r2SCAN+rVV10 predicts that monoclinic BaI$_{8}$MgSr$_{2}$ (No. 10) has a calculated lowest direct energy gap with spin–orbit effects of 3.34 eV. r2SCAN gives NASICON-type Hf$_{2}$KO$_{12}$P$_{3}$ a calculated lowest direct energy gap with spin–orbit effects of 5.78 eV. r2SCAN gives monoclinic LaNpO$_{5}$ (No. 15) a calculated lowest direct energy gap with spin–orbit effects of 1.05 eV. r2SCAN+rVV10 gives monoclinic C$_{12}$H$_{30}$I$_{4}$N$_{2}$ (No. 12) a calculated lowest direct energy gap with spin–orbit effects of 2.12 eV.